Simulation summary

The reaction GaH* + F* + SiH4(g) → GaH2* + SiH3F(g) at a top Ga atom (originally bonded to 5 F) on fivefold-coordinated site on GaF3(01-12) (surface unit cell of 2.01 nm²) was studied in ωB97M-V//r²SCAN+rVV10 (remark: not checked against measurements; a state may be metastable), where its reaction energy of ligand uptake equals 0.19 eV.